Simulation summary

formula; space group; system; functional; workfunction [eV]
YGe3; #63; (021)-oriented surface; LDA; 4.66
TiTaN2; #194; (10-11)-oriented surface; r2SCAN; 3.43